ZnIn2Te3Se in P1, Zn vacancy
functional: r2SCAN+rVV10 with HSE06 band edges
remark: further charges may be stable
unpaired electrons (charge 0): 2
unpaired electrons (charge -1): 1
unpaired electrons (charge -2): 0.00

2H-MoTe2 in P63/mmc, N on Te's site
functional: r2SCAN+rVV10 with HSE06 band edges
unpaired electrons (charge 0): 1
unpaired electrons (charge -1): 0.00

P₆Rb₄Se₁₈Th₂ in P-1, Sb atom occupying a Se lattice site (SbSe), site 2i at 0.11 0.27 0.83
functional: r2SCAN+rVV10 with HSE06 band edges
unpaired electrons (charge +1): 0.00
unpaired electrons (charge 0): 1
unpaired electrons (charge -1): 0.00

Mg2TiO4 in P4122, Al on Mg's site, site 4a at 0 0.25 0
functional: r2SCAN with HSE06 band edges
remark: further charges may be stable
unpaired electrons (charge +1): 0.00
unpaired electrons (charge 0): 1

calcium indate (CaIn₂O₄) in Fd-3m, In antisite on the Ca site (InCa)
functional: r2SCAN with HSE06 band edges
remark: further charges may be stable
unpaired electrons (charge +1): 0.00
unpaired electrons (charge 0): 1

Bi₃O₇Ta in P-1, Mn atom occupying a Ta lattice site (MnTa), site 1b at 0 0 0.5
functional: r2SCAN with HSE06 band edges
remark: further charges may be stable
unpaired electrons (charge +1): 1
unpaired electrons (charge -1): 3
unpaired electrons (charge -2): 4
unpaired electrons (charge -3): 5

Li2In2SiSe6 in Cc, Cr on Li's site, site 4a at 0 0.1 0
functional: r2SCAN+rVV10 with HSE06 band edges
unpaired electrons (charge +2): 3
unpaired electrons (charge +1): 4
unpaired electrons (charge 0): 5

potassium uranate (K₂UO₄) in I4/mmm, F atom occupying an O lattice site (FO), site 4e at 0 0 0.15
functional: r2SCAN with HSE06 band edges
unpaired electrons (charge +1): 0.00
unpaired electrons (charge 0): 1

LaMg₂N₄Nb in Pmn2₁, vacancy on the N sublattice (VN), site 4b at 0.22 0.66 0.61
functional: r2SCAN with HSE06 band edges
remark: further charges may be stable
unpaired electrons (charge +3): 0.00
unpaired electrons (charge +2): 1
unpaired electrons (charge +1): 0.00
unpaired electrons (charge 0): 1

BaLa₂O₅Pt in P4/mbm, Y atom occupying a Ba lattice site (YBa)
functional: r2SCAN with HSE06 band edges
unpaired electrons (charge +1): 0.00
unpaired electrons (charge 0): 1
unpaired electrons (charge -1): 0.00

B₄CaS₇ in Pmn2₁, vacancy on the Ca sublattice (VCa)
functional: r2SCAN with HSE06 band edges
unpaired electrons (charge +2): 0.00
unpaired electrons (charge -1): 1
unpaired electrons (charge -2): 0.00

monoclinic yttrium niobate, Mg atom occupying an Y lattice site (MgY)
functional: r2SCAN with HSE06 band edges
unpaired electrons (charge +3): 0.00
unpaired electrons (charge +2): 1
unpaired electrons (charge +1): 0.00
unpaired electrons (charge -1): 0.00

boron subphosphide (B₆P) in R-3m, O atom occupying a P lattice site (OP)
functional: r2SCAN with HSE06 band edges
unpaired electrons (charge +1): 0.00
unpaired electrons (charge 0): 1
unpaired electrons (charge -1): 0.00

3R-molybdenum diselenide, interstitial H atom (Hᵢ)
functional: r2SCAN+rVV10 with HSE06 band edges
unpaired electrons (charge +1): 0.00
unpaired electrons (charge 0): 1

ordered Mg₀.₂₅Cd₀.₇₅O in P-43m, Li atom occupying a Mg lattice site (LiMg)
functional: r2SCAN with HSE06 band edges
remark: further charges may be stable
unpaired electrons (charge +1): 0.00
unpaired electrons (charge 0): 1
unpaired electrons (charge -1): 0.00

ordered Cd₀.₇₅Zn₀.₂₅O in Pmn2₁, native O interstitial (Oᵢ)
functional: r2SCAN with HSE06 band edges
unpaired electrons (charge +1): 1
unpaired electrons (charge 0): 0.00

dolomite-type B₂CaO₆Sn, vacancy on the Ca sublattice (VCa)
functional: r2SCAN with HSE06 band edges
unpaired electrons (charge -1): 1
unpaired electrons (charge -2): 0.00

Ba₃In₂O₆ in I4/mmm, vacancy on the Ba sublattice (VBa), site 4e at 0 0 0.18
functional: r2SCAN with HSE06 band edges
remark: further charges may be stable
unpaired electrons (charge -1): 1
unpaired electrons (charge -2): 0.00

O₈Sr₂Zr₃ in C2/m, Nb atom occupying a Zr lattice site (NbZr), site 4h at 0 0.26 0.5
functional: r2SCAN with HSE06 band edges
remark: further charges may be stable
unpaired electrons (charge +1): 0.00
unpaired electrons (charge 0): 1
unpaired electrons (charge -1): 2

AlGa₂N₃ in Imm2, native Ga interstitial (Gaᵢ)
functional: r2SCAN with HSE06 band edges
unpaired electrons (charge +3): 0.00
unpaired electrons (charge +1): 0.00
unpaired electrons (charge 0): 1
unpaired electrons (charge -1): 0.00

ordered W₀.₅Mo₀.₅S₂ in P-6m2, vacancy on the S sublattice (VS), site 2g at 0 0 0.38
functional: r2SCAN+rVV10 with HSE06 band edges
unpaired electrons (charge 0): 0.00
unpaired electrons (charge -1): 1

Mg₄N₁₂P₆S in I-43m, native S interstitial (Sᵢ)
functional: r2SCAN with HSE06 band edges
unpaired electrons (charge +1): 1
unpaired electrons (charge 0): 0.00
unpaired electrons (charge -1): 1
unpaired electrons (charge -2): 0.00

BaLa₂O₅Pd in P4/mbm, K atom occupying a Ba lattice site (KBa)
functional: r2SCAN with HSE06 band edges
remark: further charges may be stable
unpaired electrons (charge 0): 1
unpaired electrons (charge -1): 0.00

vanadium(V) oxide (V₂O₅) in C2/m, native O interstitial (Oᵢ)
functional: r2SCAN+rVV10 with HSE06 band edges
remark: further charges may be stable
unpaired electrons (charge +4): 0.00
unpaired electrons (charge +2): 2
unpaired electrons (charge 0): 0.00
unpaired electrons (charge -2): 0.00

dimagnesium carbide (Mg₂C) in Fm-3m, Ni atom occupying a Mg lattice site (NiMg)
functional: r2SCAN with HSE06 band edges
remark: further charges may be stable
unpaired electrons (charge +3): 1
unpaired electrons (charge +2): 0.00
unpaired electrons (charge 0): 2
unpaired electrons (charge -1): 1

2H-molybdenum disulphide in P6₃/mmc, Ir atom occupying a Mo lattice site (IrMo)
functional: r2SCAN+rVV10 with HSE06 band edges
unpaired electrons (charge +1): 0.00
unpaired electrons (charge 0): 1
unpaired electrons (charge -1): 0.00

defect chalcopyrite ZnGa2Te4 in I-4, Te vacancy
functional: r2SCAN+rVV10 with HSE06 band edges
unpaired electrons (charge +2): 0.00
unpaired electrons (charge 0): 0.00
unpaired electrons (charge -1): 1
unpaired electrons (charge -2): 0.00

spinel germanium nitride, Al atom occupying a Ge lattice site (AlGe), site 16d at 0.5 0.5 0.5
functional: r2SCAN with HSE06 band edges
remark: further charges may be stable
unpaired electrons (charge 0): 1
unpaired electrons (charge -1): 0.00

ordered MgTe₀.₅Se₀.₅ in Cm, F atom occupying a Te lattice site (FTe), site 2a at 0.43 0 0.8
functional: r2SCAN+rVV10 with HSE06 band edges
unpaired electrons (charge +1): 0.00
unpaired electrons (charge 0): 1
unpaired electrons (charge -1): 0.00

Al₆O₁₁Sr₂ in Pnnm, vacancy on the O sublattice (VO), site 8h at 0.15 0.95 0.16
functional: r2SCAN with HSE06 band edges
remark: further charges may be stable
unpaired electrons (charge +2): 0.00
unpaired electrons (charge +1): 1
unpaired electrons (charge 0): 0.00

silver orthosilicate (Ag₄SiO₄) in P4₂/n, vacancy on the Ag sublattice (VAg)
functional: r2SCAN with HSE06 band edges
remark: further charges may be stable
unpaired electrons (charge 0): 1
unpaired electrons (charge -1): 0.00

CuMg2GaS4 in I-42m, Li on Mg's site
functional: r2SCAN with HSE06 band edges
remark: further charges may be stable
unpaired electrons (charge 0): 1
unpaired electrons (charge -1): 0.00